{"compound": "Hf3ZrTi2Ni2", "space_group": "I4mm, no. 107", "method": "MS1", "remark": "doubtful: it includes the strain energy of another functional's geometry", "Hf2TiNi–Zr2TiNi mixing energy (P4/mmm endmembers as reference) [meV/atom]": 0.165}
{"compound": "HfZr3Ti2Ni2", "space_group": "I4mm, no. 107", "method": "MS1", "remark": "doubtful: it includes the strain energy of another functional's geometry", "Hf2TiNi–Zr2TiNi mixing energy (P4/mmm endmembers as reference) [meV/atom]": -0.028}
{"compound": "HfZrTiNi", "space_group": "I4/mmm, no. 139", "method": "LDA", "remark": "doubtful: it includes the strain energy of another functional's geometry", "Hf2TiNi–Zr2TiNi mixing energy (P4/mmm endmembers as reference) [meV/atom]": 0.422}